First-principles data

- initially bare amorphous InGaZnO4, after adsorbing 6.0 HBr per nm², 1.16 nm² cell: r2SCAN+rVV10 (remark: a rebuilt layer, which a real surface needn't reach; from a provisional projection; one patch of a glass that a learned potential made) mean ICOHP per H-O bond, added H with 1 O neighbors -9.06 eV, mean BO(H–O) by ICOBI, added H bonded to 1 O 0.74
- a rearranged form of bare β-Ga2O3(010), after adsorbing 2.9 HCl per nm², 1.37 nm² cell: r2SCAN+rVV10 (remark: from a provisional projection) mean ICOHP per H-O bond, added H with 1 O neighbors -9.20 eV, mean BO(H–O) by ICOBI, added H bonded to 1 O 0.80